According to PET-OMat-S (machine-learned potential), Na2TlAs [P21/m] has a formation energy per atom of -0.31 eV atom⁻¹.
According to LDA, rhombohedral B2PSb [R3m] (remark: doubtful: it includes the strain energy of another functional's geometry) has a formation energy per atom of 0.11 eV atom⁻¹.
At the OFR2 level, Ba2Ag3GaAl4 [P-4m2] shows a formation energy per atom of -0.28 eV atom⁻¹.
At the PBEsol level, orthorhombic SrIn2Bi [Pmmn] shows a formation energy per atom of -0.36 eV atom⁻¹.
At the r2SCAN+rVV10+SOC level, HfSSe [Cm] (remark: doubtful: it includes the strain energy of another functional's geometry) shows a formation energy per atom of -1.71 eV atom⁻¹.
According to BEEF-vdW, a sheet of Sc4C2F3 [P-3m1] (1 layer) has a formation energy per atom of -2.16 eV atom⁻¹.
According to SevenNet-0 (machine-learned potential), La2Bi2O4TeSe [Pm] has a formation energy per atom of -2.01 eV atom⁻¹.
According to MACE-MPA-0 (machine-learned potential), orthorhombic HfPTe [Immm] has a formation energy per atom of -0.81 eV atom⁻¹.